r²SCAN+rVV10 gives YInSe3 (Cmc2_1) a magnetization M of 0.00 μ_B/atom.
r²SCAN gives NaNi6Ge4 (P-6m2) a magnetization M of 0.00 μ_B/atom.
r²SCAN predicts that Ti6SnBi (Pm-3) has a magnetization M of 0.77 μ_B/atom.
r²SCAN gives AuPO4 (C2/c) a magnetization M of 0.00 μ_B/atom.
r²SCAN predicts that SmHfF7 (P2_1/c) (remark: 4f moments left out) has a magnetization M of 0.00 μ_B/atom.
HSE06+D3 gives AgCuCdSiTe4 (I-4) a magnetization M of 0.00 μ_B/atom.
r²SCANh predicts that Ag8Cu8Hg7MnGe8S32 (I-4) (remark: the magnetic order is undecided) has a magnetization M of 0.08 μ_B/atom.
r²SCAN predicts that OsBe4Cd3Sn8P16 (I-4) has a magnetization M of 0.00 μ_B/atom.